{"compound": "the reaction cyclo[CCCH(O)CHCH]* + O* → cyclo[CCCCH(O)CH]* + OH* on Ru(10-15)", "method": "rev-vdW-DF2", "remark": "not checked against measurements", "reaction energy (each species adsorbed separately) [eV]": 0.44}